Computed values

Formula; Space group; Method; Calculated band gap with spin-orbit coupling [eV]
Ti2TaPd8; C2/m; r2SCAN; 0.00